Computed values

Compound  Symmetry  Case  Functional  Remark  Result
Al5Ge  #65  neutral antisite aluminum on the germanium sublattice (Al_Ge), 36-atom supercell, Ge-rich conditions  PET-OMAD-S (machine-learned potential)  -  formation energy -0.3 eV
ordered Cd0.75Zn0.25S0.75Te0.25(010)  #8  10.3-Å-thick slab  PET-MAD-S 1.6 (machine-learned potential)  -  surface energy 0.3 J/m²
ordered Cd0.25Hg0.5Zn0.25S  #156  -  Stillinger-Weber (force field)  -  volume 24 Å³ per atom
westerveldite (iron arsenide)  -  (001) facet, 8.9-Å-thick slab  HSE06  not the ground state  density of states within about 0.2 eV of the Fermi level 0.197 states/eV per atom; spin polarisation near the Fermi level 56.45 %; largest spin moment on one atom 2.885 μB
CuNiZn2Ge  #10  -  AM05  -  calculated band gap 0.0 eV
Co2NiGa3(10-10)  #164  10.5-Å-thick slab  HSE06  -  magnetic moment 0.5 μB per atom
ZrNb2CrC4  R3m  -  PBEsol  -  formation energy -0.5 eV per atom
Nb2Ga  #139  -  PBEsol  -  volume 17 Å³ per atom
marcasite-type platinum dibismuthide(110)  -  8.6-Å-thick slab  vdW-DF-cx  -  work function 4.1 eV
Fe2Sn13(100)  #2  13.6-Å-thick slab  LDA  -  work function 4.4 eV
B2 ruthenium aluminide  #221  substitutional bismuth impurity at the ruthenium site (Bi_Ru), sublattice concentration 1/16  MS1  doubtful: it includes the strain energy of another functional's geometry  substitution energy 2.4 eV
MgSc4In3  #51  neutral scandium monovacancy (V_Sc) (site 1 of 2), supercell of 32 atoms  r2SCAN  -  mean outward shift of the defect site's first shell of neighbours -0.048 Å; largest shift of a host atom 0.095 Å
SrGe2I6  -  neutral Ge-on-I antisite (next to 1 Ge and 2 Sr) in a sheet, 27-atom cell  HSE12s  doubtful  electron affinity 4.5 eV
Cd3Ga2GeO8  Cm  neutral O vacancy (site 2 of 8), 28-atom cell, from the pure elements  r2SCAN  -  formation energy 3.3 eV
layered hexagonal MgMoN2  -  substitutional copper impurity at the molybdenum site (Cu_Mo), sublattice concentration 1/8  r2SCAN  doubtful: the moment doesn't fit the electron count, so bands are partly filled on this k-mesh  net spin moment of the cell 2.125 μB; largest spin moment on one atom 0.374 μB
Ti4NbCN4  I4/mmm  neutral N vacancy (next to 6 Ti), 50-atom cell  HSE06  -  density of states within about 0.4 eV of the Fermi level 0.329 states/eV per atom
HfRh2Al5  #139  neutral antisite hafnium on the aluminum sublattice (Hf_Al) (13-fold site), supercell of 40 atoms  r2SCAN  -  mean outward shift of the defect site's first shell of neighbours 0.041 Å; largest shift of a host atom 0.127 Å
MnFe7  I4/mmm  (100) surface, 7.9 Å film  HSE06  -  magnetic moment 2.9 μB per atom
ordered IrGa0.75Al0.25  #123  neutral antisite aluminum on the gallium sublattice (Al_Ga) (site 2 of 2), 32-atom simulation cell, with respect to the elemental phases  vdW-DF-cx  doubtful: it includes the strain energy of another functional's geometry  formation energy -1.1 eV
CsNaHgTe2(100)  #119  11.9-Å-thick slab  SevenNet-l3i5 (machine-learned potential)  -  surface energy 0.2 J/m²
RhPt2Zn  #139  -  HSE06  -  magnetic moment 0.4 μB per atom
WMo2S6  Cm  sheet, 4 layers  rev-vdW-DF2  doubtful  ionization energy 5.5 eV
Ti2Co3Al3  P4mm  Si substituting for Al (12-fold site), 1 in 12  r2SCAN  -  density of states within about 0.4 eV of the Fermi level 0.574 states/eV per atom
ordered RuGe0.25Si0.75  #123  substitutional gallium impurity at the germanium site (Ga_Ge), sublattice concentration 1/4  PBEsol  doubtful  substitution energy -0.3 eV
Na2ZnPH  P21/m  (100) surface, 12.0 Å film  r2SCAN  -  surface energy 0.3 J/m²
Ga3PAs2(010)  #9  11.8-Å-thick slab  r2SCAN  -  surface energy 0.8 J/m²
W2Ag2CuAl3  #99  neutral antisite copper on the silver sublattice (Cu_Ag), supercell of 32 atoms  r2SCAN  -  mean outward shift of the defect site's first shell of neighbours -0.047 Å; largest shift of a host atom 0.059 Å
Fe2CoNi3  #65  -  r²SCAN+rVV10  -  formation energy -0.1 eV per atom
BaCu2Ge  C2/m  -  HSE06  -  density of states within about 0.4 eV of the Fermi level 0.303 states/eV per atom
Y6GaTe5(010)  #12  19.2-Å-thick slab  HSE06  -  density of states within about 0.2 eV of the Fermi level 0.443 states/eV per atom
HfZrCo2Ni2Zn2  P-4m2  -  PBEsol  -  volume 13 Å³ per atom
Mg2In7  P-31m  (0001) surface, 14.6 Å film  PBEsol  -  surface energy 0.6 J/m²